Within SevenNet-l3i5+D3(BJ) (machine-learned potential), cubic calcium scandate (CaSc$_{2}$O$_{4}$) in Fd$\bar{3}$m, #227 is found to have a shear modulus (Hill average) of 43.74 GPa, a Young's modulus (Hill average) of 118.0 GPa, an elastic constant C11 of 157.5 GPa, an elastic constant C12 of 115.5 GPa, an elastic constant C44 of 71.08 GPa and a Poisson's ratio (Hill average) of 0.348.
Within PET-OMAD-S (machine-learned potential), orthorhombic Ca$_{4}$NBiTe in Cmcm, #63 is found to have a shear modulus (Hill average) of 31.21 GPa, a Young's modulus (Hill average) of 76.15 GPa, a Poisson's ratio (Hill average) of 0.220, a longitudinal speed of sound in a polycrystal of 4.302 km/s, a transverse speed of sound in a polycrystal of 2.578 km/s and an elastic Debye temperature of 287.3 K.